Simulation summary

| formula | case | theory | remark | result |
|---|---|---|---|---|
| InGaZnO4:Mn (R3m, 11.1% substitution on the In site, [Mn] = 1.4×10²¹ cm⁻³) | Ga/Zn layer-ordered crystal, periodic neutral dopants, pristine r2SCAN cell, no SOC | TASK on r2SCAN geometries | not checked against measurements | electron–dopant scattering potential (rms matrix element × cell volume) for states 0.73 Å⁻¹ apart and 1.51 eV from the band edge 32 eV Å³ |
| MgZnO2 (Pmc2₁) with 6.25% Ta substitution for Mg (1.3×10²¹ cm⁻³) | ordered alloy, periodic array of neutral dopants, at the undoped r2SCAN lattice, site symmetry 1, no spin-orbit coupling | HSE06 on r2SCAN geometries | not checked against measurements; another form is close in energy, and other methods may prefer it | electron–dopant scattering potential (rms matrix element × cell volume) for states 0.74 Å⁻¹ apart and 1.26 eV from the band edge 110 eV Å³ |
| cubic SrTiO3 (Pm-3m) with Sb on 3.7% of the Ti sites (6.2×10²⁰ cm⁻³) | periodic array of neutral dopants, at the undoped r2SCAN lattice, no spin-orbit coupling | r²SCAN | not checked against measurements; forms that distort the whole host were lower | electron–dopant scattering potential (rms matrix element × cell volume) for states 0.54 Å⁻¹ apart and 0.04 eV from the band edge 38 eV Å³ |
| α-Ga2O3 (R-3c) with Cl on 4.17% of the O sites (2.6×10²¹ cm⁻³) | periodic array of neutral dopants, at the undoped r2SCAN lattice, no spin-orbit coupling | HSE06 on r2SCAN geometries | not checked against measurements | electron–dopant scattering potential (rms matrix element × cell volume) for states 0.86 Å⁻¹ apart and 1.91 eV from the band edge 3 eV Å³ |